Simulation summary

Q: What does RPBE ΔSCF on r2SCAN+rVV10 geometries give for a surface W atom (bonded to 2 H and 10 W; level with the adsorbate-free surface's top heavy atom) beside reacted PH3 (split into HP (on W) and 2 × H (on W)) on clean (110) surface of tungsten (adsorbed at an areal density of 0.88/nm²) (remark: its lab check passed, but had no case like this; other products may be lower)?
A: The EB(W 4f7/2) (EF = 0, calibrated to one experimental line) is 31.29 eV and the W 4f7/2 chemical shift referenced to the substrate's own W 4f7/2 line is -0.10 eV.